Calculated properties

When MoCoIr2 intermetallic (Cmcm) is calculated with r²SCAN, the mean atomic volume is 13.6 Å^3/atom.